1. LaSb (space group P4/mmm): SCAN calculated VBM–CBM gap 0.00 eV [experiment: LaSb (NaCl type, Fm-3m): band gap = 0 eV (a metal, no gap)]
2. C<sub>20</sub>Br<sub>14</sub>N<sub>4</sub> (space group P-1, no. 2), at 3 GPa: TPSSh calculated VBM–CBM gap 1.82 eV